Computed values

r2SCAN meta-GGA predicts that Hf4Ti2Al3N3 (C2/c) has a states at the Fermi level of 0.37 per eV per atom.
r2SCAN meta-GGA predicts that Ti3V2Al3 (Immm) has a plasma frequency of 1.93 eV, a rms Fermi velocity of 1.91 ×10⁵ m/s, a resistivity times mean free path of 31.2 ×10⁻¹⁶ Ω m², a lowest plasma frequency of 1.12 eV, a highest plasma frequency of 2.46 eV and a resistivity times mean free path along best axis of 19.8 ×10⁻¹⁶ Ω m².
r2SCAN meta-GGA predicts that Bi9Si6O26 (P1) has a volume of 14.2 Å³ per atom.
r2SCAN+rVV10 predicts that Ba2SrTe2 (P4/mbm) has an energy of formation of -1.65 eV per atom.
r2SCAN meta-GGA gives TaNb12Ir3 (Pmmm) a mean Bader charge (Ta) of -0.51 e, a mean Bader charge (Nb) of 0.60 e and a mean Bader charge (Ir) of -2.25 e.
HSE06 hybrid DFT gives Tl2CeBiSe4 (P2/m) a calculated band gap of 1.00 eV.
r2SCAN+rVV10 gives RbAgH2Cl4 (I222) a volume of 22.8 Å³ per atom.
GW (G0W0 from r2SCAN) gives ordered Sn0.5Ge0.5O2 (Cmmm) a calculated band gap of 3.50 eV.